Simulation summary

When orthorhombic Ba2NbO3N (Immm, orthorhombic) is calculated with r²SCAN, the C11 is 236 GPa, the C12 is 70.6 GPa, the C13 is 70.6 GPa, the C22 is 265 GPa, the C23 is 60.6 GPa and the C33 is 185 GPa.

We ran r²SCAN+rVV10 on triclinic SbOF3 (P-1, triclinic) and found that its C45 is -2.1 GPa, its C46 is -0.1 GPa and its C56 is 3.1 GPa.

We ran r²SCAN+rVV10 on C16H14Cl2CuN4S2 (P21/c) and found that its C11 is 19.7 GPa, its C12 is 15.8 GPa, its C13 is 8.2 GPa, its C22 is 28.0 GPa, its C23 is 9.6 GPa and its C33 is 26.9 GPa.

We ran r²SCAN+U+rVV10 on tetragonal cesium manganese chloride (CsMn4Cl9) (I41/a, tetragonal) and found that its C11 is 38.1 GPa, its C12 is 13.8 GPa, its C13 is 17.8 GPa, its C33 is 33.7 GPa, its C44 is 15.5 GPa and its C66 is 12.0 GPa.

When hexagonal Yb2Sn intermetallic (P63/mmc, hexagonal) is calculated with r²SCAN, the C11 is 90.7 GPa, the C12 is 44.0 GPa, the C13 is 15.6 GPa, the C33 is 79.8 GPa and the C44 is 32.8 GPa.

We ran r²SCAN on orthorhombic CaY2Cu2AgIn3 (Amm2, orthorhombic) and found that its C44 is 39.4 GPa, its C55 is 54.4 GPa and its C66 is 54.7 GPa.

We ran r²SCAN on rhombohedral Ca2Mg3Al intermetallic (R-3m, rhombohedral) and found that its C11 is 72.6 GPa, its C12 is 19.3 GPa, its C13 is 17.0 GPa, its C33 is 78.3 GPa, its C44 is 25.5 GPa and its C14 is 6.7 GPa.

When SiP2O7 (P63/m) is calculated with r²SCAN, the C11 is 182 GPa, the C12 is -5.4 GPa, the C13 is 54.1 GPa, the C33 is 371 GPa and the C44 is 48.4 GPa.

We ran r²SCAN on tetragonal MgZr2Cu intermetallic (P4mm, tetragonal) and found that its C11 is 134 GPa, its C12 is 37.4 GPa, its C13 is 56.6 GPa, its C33 is 124 GPa, its C44 is 54.8 GPa and its C66 is 32.2 GPa.

When orthorhombic yttrium manganese germanide (Y3Mn4Ge4) (Immm, orthorhombic) is calculated with r²SCAN, the C44 is 60.5 GPa, the C55 is 64.4 GPa and the C66 is 85.8 GPa.

When NiGeS3 (C2/m) is calculated with r²SCAN+rVV10, the C11 is 35.6 GPa, the C12 is 11.0 GPa, the C13 is 13.5 GPa, the C22 is 194 GPa, the C23 is 13.8 GPa and the C33 is 28.5 GPa.

We ran r²SCAN+rVV10 on monoclinic ordered La3PTe1.5S0.5 (C2/m, monoclinic) and found that its C46 is -11.5 GPa.

When monoclinic CaLaMnFeO6 (Pc, monoclinic) is calculated with r²SCAN+U, the C46 is -1.3 GPa.

When monoclinic Ti4Ta4Mo3 intermetallic (C2/m, monoclinic) is calculated with r²SCAN, the C46 is -6.4 GPa.

When Ag2CdSnTe4 (I-42m) is calculated with r²SCAN+rVV10, the C11 is 54.0 GPa, the C12 is 39.8 GPa, the C13 is 39.2 GPa, the C33 is 54.8 GPa, the C44 is 17.7 GPa and the C66 is 18.6 GPa.

We ran r²SCAN on orthorhombic sodium aluminum arsenide (Na3AlAs2) (Ibam, orthorhombic) and found that its C44 is 13.7 GPa, its C55 is 20.9 GPa and its C66 is 22.1 GPa.

We ran r²SCAN on triclinic zirconium sulfide (Zr7S12) (P-1, triclinic) and found that its C24 is 2.1 GPa, its C25 is -0.1 GPa, its C26 is -0.5 GPa, its C34 is 0.1 GPa, its C35 is 0.1 GPa and its C36 is -0.5 GPa.

When WF5 (C2/c) is calculated with r²SCAN+U+rVV10, the C46 is 0.7 GPa.

We ran r²SCAN on Sr3Ir2Ge4 (C2/m) and found that its C11 is 88.9 GPa, its C12 is 54.1 GPa, its C13 is 35.8 GPa, its C22 is 126 GPa, its C23 is 28.5 GPa and its C33 is 152 GPa.

When cubic CuAsF6 (Fm-3m, cubic) is calculated with r²SCAN, the C11 is 93.8 GPa, the C12 is 38.7 GPa and the C44 is 9.0 GPa.

When Ba2PdAl2 (R-3m) is calculated with r²SCAN (remark: elastically unstable), the C11 is 84.4 GPa, the C12 is 28.8 GPa, the C13 is 0.6 GPa, the C33 is 28.7 GPa, the C44 is -2.3 GPa and the C14 is -0.7 GPa.

When rhombohedral Mn2FeTi3(PO4)6 (R3, rhombohedral) is calculated with r²SCAN+U, the C11 is 218 GPa, the C12 is 94.5 GPa, the C13 is 85.6 GPa, the C33 is 191 GPa, the C44 is 48.1 GPa and the C14 is -2.1 GPa.

We ran r²SCAN+rVV10 on triclinic C18H26CuN4O8S2 (P-1, triclinic) and found that its C24 is 5.7 GPa, its C25 is -0.9 GPa, its C26 is 7.0 GPa, its C34 is 1.3 GPa, its C35 is -1.0 GPa and its C36 is 0.7 GPa.

We ran r²SCAN on hexagonal Zr6TiBi2 intermetallic (P-62m, hexagonal) and found that its C11 is 161 GPa, its C12 is 82.2 GPa, its C13 is 71.3 GPa, its C33 is 119 GPa and its C44 is 64.7 GPa.

When monoclinic Cr3Te2S2 (C2/m, monoclinic) is calculated with r²SCAN, the C46 is -6.2 GPa.

We ran r²SCAN on monoclinic AgIn(HPO4)2 (P21/c, monoclinic) and found that its C44 is 22.1 GPa, its C55 is 28.7 GPa, its C66 is 15.5 GPa, its C15 is 7.8 GPa, its C25 is 11.2 GPa and its C35 is -1.6 GPa.

We ran r²SCAN on tetragonal Al2Sn(BO3)2F2 (I41/amd, tetragonal) and found that its C11 is 198 GPa, its C12 is 37.7 GPa, its C13 is 42.9 GPa, its C33 is 80.6 GPa, its C44 is 42.8 GPa and its C66 is 30.3 GPa.

We ran r²SCAN on ZnF3 (Pm-3m) and found that its C11 is 213 GPa, its C12 is 34.2 GPa and its C44 is 21.7 GPa.

When tetragonal La3ZrPd12 intermetallic (P4/mmm, tetragonal) is calculated with r²SCAN, the C11 is 198 GPa, the C12 is 97.1 GPa, the C13 is 97.7 GPa, the C33 is 194 GPa, the C44 is 56.6 GPa and the C66 is 60.7 GPa.

When monoclinic C2H7Cl2MnNO2 (C2/c, monoclinic) is calculated with r²SCAN+U+rVV10, the C46 is -3.0 GPa.

We ran r²SCAN on Na5InO4 (Pmmn) and found that its C44 is 37.6 GPa, its C55 is 17.7 GPa and its C66 is 16.8 GPa.

We ran r²SCAN on triclinic Sn2B2O5 (P1, triclinic) and found that its C44 is 49.5 GPa, its C55 is 42.4 GPa, its C66 is 21.1 GPa, its C14 is -0.1 GPa, its C15 is 0.0 GPa and its C16 is -4.4 GPa.